crystal	case	method	remark	result
amorphous SiO₂ with 4.1 OH groups/nm²	N atom (in C4H12N2Sn; bonded to 2 C and Sn; accepting an H bond from O) of the adsorbed product of the step O-H* + O-Sn(NMe2)3* → (O)2Sn(NMe2)2* + HNMe2 (earlier: Sn(NMe2)4 binds at O-H and loses NMe2 as HNMe2), surface concentration Γ = 0.69 nm⁻²	r2SCAN ΔSCF on r2SCAN+rVV10 geometries	not checked against measurements; one small patch, and a learned potential made the glass; the surface is metastable, as it has a lower form; the product may have lower forms	N 1s core-level shift (CLS) referenced to N with 2 C and one Sn as bonded neighbors in the isolated Sn(NMe2)4 molecule 1.52 eV; initial-state contribution to the N 1s core-level shift relative to N bonded to 2 C and Sn in gas-phase Sn(NMe2)4 2.08 eV; final-state (screening) part of the N 1s shift (relative to N bonded to 2 C and Sn in gaseous Sn(NMe2)4) -0.56 eV
pristine molybdenum (110) substrate	N atom (bonded to H, N and C, and to Mo of the surface) of intact adsorbed 1,2,4-triazole, surface concentration Γ = 0.89 nm⁻²	RPBE ΔSCF on r2SCAN+rVV10 geometries	not checked against measurements	core-level N 1s binding-energy shift (relative to N bonded to H, C and N in gaseous triazole, after adding the adsorbate-free surface's work function) -2.61 eV